Calculated properties

- Al3Sc (space group Pm-3m), free-standing 0.71 nm thick (111) film, 3 atomic layers, with 3.5 F atoms/nm² adsorbed in an ordered layer on the top face, 300 K, current along [1-21]: r²SCAN (remark: not checked against measurements; for the clean film: very sensitive to the Fermi level) ratio to the clean film's ballistic conductance (along the same crystal direction) 1.04